a 6-layer stack of MoS2 in AbA BcB AbA BcB CaC AbA stacking, sites lettered from the bottom, anions in capitals by optB86b-vdW (remark: not checked against measurements) → mean electrostatic potential at layer 2's atoms minus layer 1's (from the bottom) -48.6 mV, mean electrostatic potential at layer 3's atoms minus layer 2's (from the bottom) 56.8 mV, mean electrostatic potential at layer 4's atoms minus layer 3's (from the bottom) -58.3 mV, mean electrostatic potential at layer 5's atoms minus layer 4's (from the bottom) -59.5 mV, mean electrostatic potential at layer 6's atoms minus layer 5's (from the bottom) -66.5 mV
amorphous mixed oxide of indium, gallium and zinc in the atomic proportions 3:1:2, O atom (bonded to 2 In and 1 Ga; to 3 In without the defect; 2.73 Å from the defect) at an O vacancy with one H 4.4 Å away (charge -1; as H on metal; the missing O was bonded to 3 In; the metals nearest to the vacant site are In at 1.5 Å, In at 2.2 Å, Ga at 2.5 Å, In at 2.7 Å and In at 3.5 Å) by LAK on r²SCAN geometries (remark: such values missed their lab check; a learned potential made the glass; it may ionize in a larger cell; metals trap two of the electrons, and in HSE06 such forms are almost never as stable as charge +1; includes a lasting rearrangement of the glass) → quadrupole coupling C_Q of ¹⁷O 3.99 MHz
amorphous oxide of In and Ga in the atomic ratio 3:1, O atom (bonded to 4 In at 2.13 to 2.30 Å), defect-free, melt-quenched sample 5 by DFT-r2SCAN (remark: such values missed their lab check; a learned potential made the glass) → quadrupole coupling C_Q of ¹⁷O -2.29 MHz, field-gradient asymmetry η 0.39
added cobalt atom in amorphous SiO2 of low density, mean over the most stable site of each cell by r²SCAN+rVV10 on r²SCAN geometries (remark: not checked against measurements; the glass is a bond-switching model) → transition level above valence band (+2/+1) 1.62 eV, transition level above valence band (+1/0) 4.03 eV, transition level above valence band (0/-1) 5.04 eV
uncovered (10-10) surface of hexagonal wurtzite-type ZnO, ordered monolayer of the phosphonic acid C12H11O3P (R-PO(OH)2 → RPO3H* + H*, R = biphenyl-4-yl, H* on a surface anion), grafting density 2.98 molecules/nm², 1 per simulation cell by rev-vdW-DF2 (remark: this kind of calculation missed its lab check; such tilts were far too large) → tilt of the tails from the surface normal 44 degrees
atomic Cl adsorbed on Si-terminated tetragonal WSi2(112) precovered with 4.8 Cl per nm², supercell area of 1.24 nm² by rev-vdW-DF2 (remark: this method missed its lab check on clean surfaces; the surface itself rearranges) → adsorption energy (negative if bound) -3.02 eV, change in adsorption energy from the clean surface (positive if weaker) 0.80 eV
a bilayer of WSSe (S-W-Se from the bottom) on WSSe (Se-W-S from the bottom) in AbA BcB stacking, at +4% biaxial strain, sites lettered from the bottom, anions in capitals by rev-vdW-DF2 (remark: not checked against measurements) → valence band maximum relative to the vacuum above -4.647 eV, conduction band minimum relative to the vacuum above -4.257 eV
OH-terminated amorphous InGaZnO4 (6.9 OH nm⁻²), reaction O-ZnCl* + H2O → O-Zn(OH)* + HCl (co-reactant's ligand exchange; following O-H* + ZnCl2 → O-ZnCl* + HCl; the grafted Zn is bonded to one O and one OH of the surface), cell area 1.16 nm² by HSE06-D3(BJ)//r²SCAN+rVV10 (remark: one patch of a glass that a learned potential made) → calculated gap of the thin slab with its surface states (before the step) 2.95 eV, highest occupied level of the slab (before the step, relative to vacuum) -7.12 eV, lowest unoccupied level of the slab (before the step, relative to vacuum) -4.18 eV, calculated gap of the thin slab with its surface states (after the step, with any gaseous product gone) 2.97 eV, highest occupied level of the slab (after the step, with any gaseous product gone, relative to vacuum) -6.68 eV, lowest unoccupied level of the slab (after the step, with any gaseous product gone, relative to vacuum) -3.71 eV
adsorption of NF3 on bare hexagonal La2O3(0001), associative (non-dissociative) adsorption at 0.83 nm⁻² by r²SCAN+rVV10 (remark: at best metastable, as a reacted form is lower in r2SCAN+rVV10) → net Bader charge on the adsorbate -0.02 e, vacuum level shift on adsorption -0.01 eV
clean (110) surface of molybdenum, surface Mo atom (bonded to 10 Mo, and to C of the adsorbate; level with the adsorbate-free surface's top heavy atom) beside intact adsorbed Ru(EtCp)2, adsorbate coverage of 0.89 per nm² by r²SCAN on r²SCAN+rVV10 geometries (remark: partly dissociated, with a bond stretched by over 18%) → Bader charge of Mo (ground state) 0.13 e, Bader charge of Mo (with the core hole, counting its charge) -0.32 e
diamond cubic Si (Fd-3m), Ge on Si's site next to interstitial Cu, charge 0, spin 1/2, about C2v symmetry, nucleus: Si with 4 Si at 2.35 Å, 4.77 Å from the atom with the most spin, mean of 2 alike by DFT-HSE06 (remark: probably depends on the cell's size; the isotropic part lacks core polarization) → isotropic ²⁹Si hyperfine coupling a -69.5 MHz, axial ²⁹Si hyperfine coupling b (A∥ = a + 2b) -2.19 MHz
alpha-quartz SiO2 (P3221), B on Si's site next to Mg on Si's site, in its lowest form at each charge by DFT-r2SCAN (remark: the supercell may bias an open shell's anisotropy; not checked against measurements) → slope of the formation energy with tensile biaxial strain in the (001) plane (charge 0) -10 meV/%, slope of the formation energy with tensile strain under uniaxial stress along [100] (charge 0, minimum over orientations) -50 meV/%, slope of the formation energy with tensile strain under uniaxial stress along [100] (charge 0, maximum over orientations) 45 meV/%
interstitial H near the interface of SiO2 on relaxed Si0.25Ge0.75(001), 1.2 Å into the amorphous SiO2 from interface 2, bonded to 1 Ge at charge +1, bonded to 1 Si at charge -1, Fermi level at the VBM of Si0.25Ge0.75, against H2 molecules by DFT-r2SCAN (remark: one site in one model; its rebonding leaves an atom further out short of a bond; its depth differs with its charge; not checked against measurements) → formation energy (charge -1) 1.16 eV
Mo-site Zn in the (112)[1-10] symmetric tilt GB of MoSi2 (C11b), 1.22 solute atoms/nm² by DFT-r2SCAN (remark: not checked against measurements) → segregation energy from the same sort of site in bulk MoSi2 (negative if bound) (most stable site) -0.85 eV
gaseous Al2(C11H23NO3)2(Me)2 in the saturated vapor over solid Al2(C11H23NO3)2(Me)2 (C11H23NO3 has SMILES COCCN(CC(C)(C)[O-])CC(C)(C)[O-]), molecular crystal, SG P-1, 1 f.u./primitive cell by PBE0-D4//rev-vdW-DF2 (remark: the same calculation in rev-vdW-DF2 missed its lab check on differences between like compounds; melting and decomposition are ignored; this method overstates metal-organics' vapor pressures, on average over tenfold) → mole fraction (at the temperature where the vapor pressure is 1 Torr) 1
C-substituted GaSb (F-43m, Sb-site dopant fraction 6.25%, dopant concentration 1.1×10²¹ cm⁻³), periodic dopants (q = 0), undoped r2SCAN+rVV10 cell by DFT-r2SCAN (remark: not checked against measurements) → calculated change in the band gap from the dopants' lattice strain alone 0.366 eV